ordered InSe₀.₅S₀.₅ in R3m was studied in LDA, where its lowest optical phonon frequency at Γ (imaginary shown as negative) equals 43.76 cm⁻¹.